crystal	system	functional	remark	result
a-SiO2 with 4.1 OH/nm²	reaction O-SiHMe(OEt)* + H2O → O-SiHMe(OH)* + EtOH (co-reactant's ligand exchange; following O-H* + SiHMe(OEt)2 → O-SiHMe(OEt)* + EtOH; the grafted Si is bonded to one O of the surface), 1.45 nm² surface cell	RPBE//r2SCAN+rVV10	not checked against measurements; one patch of a glass that a learned potential made	adsorption energy before reaction (negative if bound) -0.20 eV; reaction energy (from the separated reactants to the separated products) -0.14 eV; reaction energy (from the separated reactants to the separated products, at the best site found) -0.11 eV; reaction energy (from the separated reactants to the adsorbed products, before desorption) 0.04 eV; desorption energy of the gaseous product -0.17 eV
Si(111) with one Br on each top Si atom	etch step (*Si)3SiBr + Br2(g) → (*Si)2SiBr2 + *SiBr (Br2 breaking the Si-Si back bond), 1.15 nm² surface cell	RPBE//r2SCAN+rVV10	not checked against measurements	adsorption energy before reaction (negative if bound) 0.07 eV